DFT results

tetragonal rutile SnO₂, N dopant on an O site, charge +1, spin 1, about Cs symmetry, nucleus: Sn with 5 O at 1.97 to 2.07 Å and 1 N at 2.14 Å, 2.14 Å from the atom with the most spin by HSE06 (remark: this charge is never the stable one; the isotropic part lacks core polarization) => isotropic ¹¹⁹Sn hyperfine coupling a 207 MHz, axial ¹¹⁹Sn hyperfine coupling b (A∥ = a + 2b) 3.02 MHz